Computed values

* film of Ag (100) on PbTe (100): r2SCAN+rVV10 (remark: this method failed a lab check: work of separation) ideal work of separation 1.03 J m⁻²
* Pt (111) on top of orthorhombic perovskite-type YAlO3 (001): r2SCAN+rVV10 (remark: this method failed a lab check: a work of adhesion's change between two substrates) ideal work of separation 1.54 J m⁻², adhesion energy W_ad (capped at twice the metal's surface energy) 1.54 J m⁻², contact angle θ 105 °
* film of Tm2O3 (110) on K2PtCl4 (201): r2SCAN+rVV10 ideal work of separation 0.477 J m⁻², minimum interfacial distance 2.52 Å, interface dipole (ID) 0.0627 eV
* Fm-3m Ag(111) on I4/mmm Ba2ZrS4(001): r2SCAN+rVV10 (remark: this method failed a lab check: work of separation) ideal work of separation 0.843 J m⁻²
* film of MgAl2C2 (10-11) on CuGaS2 (101): r2SCAN+rVV10 ideal work of separation 0.993 J m⁻², minimum interfacial distance 1.94 Å, interface dipole (ID) -0.793 eV
* P-3m1 MgAl2C2(0001) on R-3m Ba3V2O8(0001): r2SCAN+rVV10 ideal work of separation 0.355 J m⁻², minimum interfacial distance 2.06 Å, interface dipole (ID) 3.31 eV
* Fm-3m Ir(111) on R-3m Ca2PI(0001), fit 2: r2SCAN+rVV10 (remark: this method failed a lab check: work of separation) ideal work of separation 0.611 J m⁻²
* film of Cu3Au (100) on Ru5Si3 (010): r2SCAN+rVV10 ideal work of separation 3.68 J m⁻², minimum interfacial distance 2.36 Å, work function difference (Cu3Au minus Ru5Si3) -0.0682 eV